{"formula": "CdHgSTe", "sg": "R3m", "case": "(10-10) plane strained biaxially by -2.4%", "xc": "HSE06 hybrid DFT", "computed bandgap energy [eV]": 0.00}
{"formula": "Au2CaGeTi", "sg": "I-4m2", "xc": "DFT-LDA", "computed bandgap energy [eV]": 0.00}
{"formula": "magnesium orthosilicate (Mg2SiO4)", "sg": "I-42d", "xc": "HSE06 hybrid DFT", "computed bandgap energy [eV]": 6.33, "observed": "Mg2SiO4 (forsterite, Pnma): band gap 8.7 eV (300 K, normal-incidence specular reflectance)"}
{"formula": "CuPSSi", "sg": "R3m", "xc": "TASK", "computed bandgap energy [eV]": 0.67}
{"formula": "CoAl7", "sg": "P2/m", "xc": "SCAN", "computed bandgap energy [eV]": 0.00}
{"formula": "AgCuGeHgSe4", "sg": "I-4", "case": "(100) plane strained biaxially by +0.5%", "xc": "HSE06 hybrid DFT", "computed bandgap energy [eV]": 0.41}
{"formula": "N2Y", "sg": "C2/c", "case": "at the lattice parameters of LaN2", "xc": "HISS+SOC", "computed bandgap energy [eV]": 0.00}
{"formula": "CaLa2Se3", "sg": "P-3m1", "case": "on the lattice of BaLa2Se3", "xc": "HSE06 hybrid DFT", "computed bandgap energy [eV]": 0.00}
{"formula": "BiIn2SbTe6", "sg": "Pm", "case": "-3% biaxial strain in the (001) plane", "xc": "rVV10", "computed bandgap energy [eV]": 0.00}
{"formula": "Cu2MnS3SiTe", "sg": "Cm", "xc": "r²SCAN+rVV10", "remark": "not the ground state", "computed bandgap energy [eV]": 0.92}
{"formula": "MgMn5SSe5", "sg": "Cm", "xc": "HSE06 hybrid DFT", "remark": "not the ground state", "computed bandgap energy [eV]": 1.18}
{"formula": "BiCsF6Zn", "sg": "P312", "case": "-1.5% biaxial strain parallel to (10-10), zero out-of-plane strain", "xc": "r²SCANh", "computed bandgap energy [eV]": 5.79}
{"formula": "Cd2MgSe2Te2Zn", "sg": "Cm", "xc": "DFT (PBEsol)", "computed bandgap energy [eV]": 0.79}
{"formula": "AuPd2Sn", "sg": "P3m1", "case": "at the lattice parameters of AuAg2Sn", "xc": "HSE06 hybrid DFT", "computed bandgap energy [eV]": 0.00}
{"formula": "ZrTe2", "sg": "Fd-3m", "case": "on the lattice of TiTe2", "xc": "r2SCAN meta-GGA", "computed bandgap energy [eV]": 0.00}
{"formula": "C3Sr2", "sg": "Pnnm", "xc": "r2SCAN meta-GGA", "computed bandgap energy [eV]": 1.67}
{"formula": "Br6Cu2Th", "sg": "P-31m", "xc": "HSE06+D3(BJ)", "computed bandgap energy [eV]": 3.65}
{"formula": "K2SnSe3", "sg": "P-1", "case": "-1% biaxial strain in the (001) plane", "xc": "HSE06 hybrid DFT", "computed bandgap energy [eV]": 2.65}
{"formula": "Se6Sn2Ti", "sg": "C2/m", "case": "at the lattice parameters of ZrSn2Se6", "xc": "OFR2", "computed bandgap energy [eV]": 0.00}
{"formula": "BiNbO6Sn2", "sg": "R3", "xc": "N12-SX", "computed bandgap energy [eV]": 2.79}
{"formula": "O8Pb2SiSn", "sg": "Cmmm", "xc": "HSE06 hybrid DFT", "computed bandgap energy [eV]": 1.22}
{"formula": "In3SnZn2", "sg": "P4/mmm", "case": "at the lattice parameters of Mg3Zn2Sn", "xc": "vdW-DF-cx", "computed bandgap energy [eV]": 0.00}
{"formula": "Ba3Ca3Bi2SbH3", "sg": "R32", "case": "at 4 GPa", "xc": "TASK", "computed bandgap energy [eV]": 1.53}
{"formula": "RhW4", "sg": "R-3m", "xc": "PBEsol+DMFT", "computed bandgap energy [eV]": 0.00}
{"formula": "AgCu2Li2", "sg": "I4/mmm", "xc": "HSEsol", "computed bandgap energy [eV]": 0.00}
{"formula": "LuNbSe4", "sg": "C2/c", "xc": "HSE06 hybrid DFT", "computed bandgap energy [eV]": 0.25}
{"formula": "Mo3S2SeTe3", "sg": "Cm", "xc": "B3PW91", "computed bandgap energy [eV]": 1.60}
{"formula": "rubidium orthovanadate (Rb3VO4)", "sg": "P-43m", "xc": "HSE06 hybrid DFT", "computed bandgap energy [eV]": 3.81}
{"formula": "HgSe6Sn5", "sg": "C2/m", "xc": "optB88-vdW", "computed bandgap energy [eV]": 0.00}
{"formula": "indium phosphide (InP)", "sg": "I4/m", "xc": "TM", "computed bandgap energy [eV]": 0.00, "observed": "InP (phase not stated): band gap 1.35 eV (p-type layer)"}
{"formula": "Cd4O3S", "sg": "I-42m", "case": "at 12 GPa", "xc": "vdW-DF-cx", "computed bandgap energy [eV]": 0.00}
{"formula": "Heusler Pd2SnTi", "xc": "DFT (PBEsol)", "computed bandgap energy [eV]": 0.00}